DFT results

crystal & symmetry & system & theory & remark & result \\
\hline
Ge-Ge bond-breaking attack of OH⁻(aq) on the Ge(OH)F$_{2}$-GeH$_{3}$ cluster model of germanium & - & 3 additional explicit H₂O, etchant at 1 mol L⁻¹, associative reaction path & ωB97M-V/SMD//B3LYP-D4 & this method missed its lab check; ωB97M-V's barriers for Ge and SiGe are far above those from measured etch rates & Gibbs free energy barrier at 25 °C (largest rise from the reactants or any preceding minimum) 128.5 kJ mol⁻¹; common logarithm of the transition-state theory (TST) rate per bond per second in 1 molar etchant at 25 °C -9.7; common logarithm of the per-bond second-order rate constant k$_{2}$ in L mol⁻¹ s⁻¹ (Eyring theory, 25 °C, infinite dilution) -1.4 \\
N_O point defect close to the interface of amorphous HfO$_{2}$ on amorphous InGa$_{3}$Zn$_{2}$O$_{8}$ & - & site in the amorphous HfO$_{2}$ film, 5.5 Å off interface 1, CN = 4 (Hf) & DFT-HSE06 & one site in one model; a metastable level; includes a wider rearrangement of the stack; this method missed its lab check; includes rebonding & vertical defect level above the valence band edge of amorphous InGa$_{3}$Zn$_{2}$O$_{8}$, charge state 0 to +1 0.58 eV; reorganization energy in the final charge state, q = 0 → +1 1.92 eV; configuration-coordinate difference ΔQ between the +1 and 0 charge states 15.4 amu^½ Å \\
aluminium arsenide (AlAs) & #216 & B_Al at the As core of the 90° Shockley partial dislocation, Burgers vector 1/6⟨112⟩, line along ⟨110⟩, glide plane (111), core structure: glide set, with the double-period reconstruction, one defect per 16.1 Å of line & DFT-r2SCAN & this method missed its lab check in Si & E$_{b}$ to the dislocation (q = 0, E$_{b}$ > 0 attractive) 0.46 eV \\
an As dangling bond (backed by three Ga) near the interface of HfO2 on GaAs(110) & - & 1.2 Å into the GaAs from interface 2, the lower (110) face of GaAs against HfO2, total charge 0, reaction: As• + H2O → As-OH + H & HISS & one path at one site in one model; the released atom ends up bonded, not free; an end point may not be fully relaxed; the end is hardly a minimum; not checked against measurements & ΔE$_{FS}$ vs. DB⁰ + H$_{2}$O(g) 1.78 eV \\